First-principles data

the gas-phase dissociation CuCl(OH2) → Cu(OH2) + Cl; CCSD(T)//ωB97X-D3(BJ) (remark: not checked against measurements); bond dissociation energy at 0 K: 4.83 eV